Simulation summary

Within RPBE//rev-vdW-DF2, the O-transfer step from adsorbed POF3 to the Ir(111) surface, POF3* → PF3* + O* is found to have an energy of the transition state relative to the gas-phase reactant of 0.59 eV.
the fragmentation of an isolated Si(CF3)Cl molecule into SiCl⁻ and CF3 upon electron attachment was studied in ωB97M-V//ωB97X-D3(BJ) (remark: not checked against measurements), where its thermochemical threshold energy at 0 K equals 1.93 eV.
Within ωB97X-D3(BJ), the gas-phase oxidative addition Ru(chd)(CO)2 + CH4 → RuH(CH3)(chd)(CO)2 (chd: 1,3-cyclohexadiene) (remark: a species has a lower, rearranged form) is found to have a C-H distance (broken bond, in the product) of 2.26 Å, a C-H Mayer bond order (broken bond, in the product) of 0.07, a Ru-C distance (new bond in the product) of 2.16 Å, a Ru-C Mayer bond order (new bond in the product) of 0.91, a Ru-H distance (new bond in the product) of 1.61 Å and a Ru-H Mayer bond order (new bond in the product) of 0.74.
Within rev-vdW-DF2, Cp-covered Cu(111) (1.41 nm² cell) (remark: not checked against measurements) is found to have a mean formation energy per adsorbate (0.7 per nm², against CH4(g) and H2(g)) of 5.19 eV, a mean formation energy per adsorbate (1.4 per nm², against CH4(g) and H2(g)) of 5.23 eV, a mean formation energy per adsorbate (2.1 per nm², against CH4(g) and H2(g)) of 5.28 eV, a mean formation energy per adsorbate (2.8 per nm², against CH4(g) and H2(g)) of 5.33 eV, a mean formation energy per adsorbate (3.5 per nm², against CH4(g) and H2(g)) of 5.67 eV and a mean formation energy per adsorbate (4.3 per nm², against CH4(g) and H2(g)) of 5.94 eV.